Calculated properties

Q: What does r²SCAN give for a free-standing 0.79 nm diameter [110] nanowire of Mo (Im-3m) (14 atoms per repeat, 300 K, current along the wire) (remark: not checked against measurements; magnetic here, unlike the bulk, perhaps spuriously)?
A: The ballistic conductance at -0.2 eV relative to the Fermi level is 4.74 G₀, the ballistic conductance at -0.1 eV relative to the Fermi level is 4.62 G₀, the ballistic conductance at +0.1 eV relative to the Fermi level is 8.10 G₀ and the ballistic conductance at +0.2 eV relative to the Fermi level is 8.09 G₀.

Q: What does RPBE on rescaled r2SCAN geometries give for an unsupported nanowire of diameter 0.49 nm with its axis along [110], made of TiN (Fm-3m) (6 atoms per repeat, as Ti3N3, 300 K, current along the wire) (remark: not checked against measurements; very sensitive to the Fermi level)?
A: The ballistic conductance Gb is 1.20 G₀, the ballistic conductance normalised to cross-sectional area is 0.478 ×10¹⁵ S/m², the ballistic conductance per area normalized to the bulk value is 0.389, the electrical conductivity normalized to the bulk value for the same constant relaxation time is 0.179 and the G↑/(G↑ + G↓) in the ballistic limit (↑ = majority spin) is 49 %.